{"compound": "Co2GeZn", "space_group": "Fm-3m", "system": "elements: Co and Zn", "method": "DFT-r2SCAN", "lowest Co–Zn antisite pair formation energy [eV]": 1.36}